Formula; Case; Method; Remark; ν̃_harm [cm-1]
bare Si(001) slab with the (2×1) reconstruction; band of the Si-H stretch of SiH bonded to three Si (one mode per cell) at the reacting site after the step GeH4(g) → GeH3* + H* (at neighbouring atoms of two dimers in one row (bare Si and bare Ge)), 2.4 nm² cell; rev-vdW-DF2; the product may have lower forms; 2064